Calculated properties

A (11-20)-oriented surface of rhombohedral TiTa2Ru4Al [R-3m] (film thickness 8.7 Å) was studied in r2SCAN+SOC, where its E_vac − EF equals 4.65 eV.
orthorhombic CuFe2S3 [Pnma] was studied in DFT (PBEsol) (remark: doubtful: the run may have ended in a false, metastable or unconverged electronic or spin state), where its unit cell dimension a equals 5.857 Å, its lattice constant b equals 9.597 Å and its unit-cell parameter c equals 6.247 Å.